DFT results

| crystal | space group | system | method | lattice constant a [Å] | c-axis lattice parameter [Å] | average distance from the dopant site to its 6 nearest neighbors [Å] | change in cell volume per atom [%] |
|---|---|---|---|---|---|---|---|
| tetragonal Mg4CuO5 | I4/mmm, #139 | Sb(Cu) defect, 1-in-5 replacement | r²SCAN | 2.998 | 21.36 | 2.004 | 3.270 |